DFT results

lautite (CuAsS) in Pnma by DFT-r2SCAN => incompressibility 76 GPa
orthorhombic La₃RuSn₂ in Pnma by DFT-r2SCAN => atomic volume 30.2 Å3/atom
cubic BaSrHfSnO₆ in F-43m by a fit to the RPA's screening (on r2SCAN's bands) => inverse screening length 1.44 Å⁻¹
orthorhombic Rb₂AgVS₄ in Fddd by r2SCAN+rVV10 => magnetic moment 0.00 μ_B/atom
rhombohedral SnSbTe₃ in R-3 by r2SCAN+rVV10 (remark: without spin-orbit coupling) => theoretical band-gap energy 0.11 eV
(311)-oriented monoclinic Sc₅S₂ surface in C2/c by r2SCAN+rVV10 => γ_surf 1.33 J/m^2
monoclinic Bi₃AsS₆ in P2₁/m by DFT-r2SCAN => theoretical band-gap energy 0.67 eV
rhombohedral GdBiTe₃ in R3m by PBEsol, on the structure from r2SCAN+rVV10, of the electrons alone, at long wavelengths => optical refractive index 3.978, birefringence 0.602